Simulation summary

We ran HSE on WCo2Pt (space group I-4m2, no. 119) and found that its net spin moment is 0.79 μB per atom. We ran HSE on Zr5Ag (space group P4/mmm) and found that its calculated energy band gap is 0.00 eV. We ran r²SCAN on a neutral Si self-interstitial (Si(i)) in Hf4SiN3 (space group P6_3/mmc, no. 194) (48-atom supercell, referenced to the pure elements) (remark: doubtful) and found that its E_f is 1.06 eV. We ran HSE on the neutral As vacancy (VAs) (7-fold site) in Ba2SrAl2As4 (space group P-1, no. 2) (36-site supercell) and found that its calculated largest E_g near the Fermi energy is 0.845 eV and its calculated HOMO-LUMO gap is 0.000 eV. When a neutral Zn-on-Sb antisite (ZnSb) (5-fold site) in Ti2ZnSb3 (space group P-4m2, no. 115) (24-atom supercell, referenced to the pure elements) is calculated with DFT-LDA (remark: doubtful: it includes the strain energy of another functional's geometry), the E_f is 1.84 eV. When N incorporated on the O sublattice (NO) (site 3 of 3) in Sr2Ir3O8 (space group C2/m, no. 12) (1/16 substitution) is calculated with GGA-PBEsol, the DOS near E_F (about ±0.4 eV) is 0.440 states/eV per atom, the spin polarization ratio near the Fermi energy is -1.52 %, the total spin magnetic moment of the cell is 0.658 μ_B and the max. atomic spin moment m_s is 0.159 μ_B. When a neutral La-on-Ca antisite (LaCa) in CaLa3Pt2 (space group Pmc2_1, no. 26) (24-atom supercell, referenced to the pure elements) is calculated with rMS-RPBEl (remark: doubtful: it includes the strain energy of another functional's geometry), the E_f is -0.27 eV. When the FeIr2Ni8(110) surface (space group C2/m, no. 12) (d_slab = 6.8 Å) is calculated with HSE, the calculated energy band gap is 0.00 eV. When MgCN2 (space group R-3m) is calculated with HISS, the calculated lowest direct bandgap is 6.479 eV. We ran HSE on a neutral Se vacancy in PtSeTe (space group C2/m) (36-atom cell) and found that its DOS near E_F (about ±0.4 eV) is 0.256 states/eV per atom. When the (10-10) surface of YNi2In (space group P63/mmc) (3.8 Å film) is calculated with r2SCAN+rVV10, the DOS near E_F (about ±0.2 eV) is 0.702 states/eV per atom. When the neutral In vacancy (VIn) (site 1 of 2) in Mg7In4Sn (space group P-3m1, no. 164) (48-site supercell) is calculated with HSEsol, the DOS near E_F (about ±0.4 eV) is 0.320 states/eV per atom. When Hf3ZrP3O (space group Imma, no. 74) is calculated with GGA-PBEsol, the heat of formation is -1.48 eV atom⁻¹. We ran PBEsol+U on a neutral Hf-on-W antisite (HfW) (site 1 of 2) in HfW2TiO8 (space group Imm2, no. 44) (36-site supercell) and found that its DOS near E_F (about ±0.4 eV) is 0.312 states/eV per atom. We ran HSE on the (11-20) surface of GaAl3N3As (space group P3m1) (8.2 Å film) and found that its calculated lowest direct bandgap is 1.017 eV. When the InCrO3(0001) surface (space group R-3, no. 148) (d_slab = 9.4 Å) is calculated with HISS, the max. atomic spin moment m_s is 2.626 μ_B.